Q: What does r²SCAN+rVV10 give for bis(tert-butylimido)bis(dimethylamido)molybdenum adsorbed on a full inhibitor layer of trimethoxy(propyl)silane (bound by Si(nPr)(OMe)3 → SiC5H13O2* + CH2O* + ½ H2; 2.0 per nm²), less one molecule per cell, on bare W(110) slab (supercell area of 1.48 nm²) (remark: the reference layer relaxed to a lower form)?
A: The d(N_ads–W_surf), shortest is 2.03 Å, the precursor Mo height above the top non-hydrogen atom of the undisturbed layer is -2.6 Å and the adsorbate net charge from Bader analysis is -0.82 e.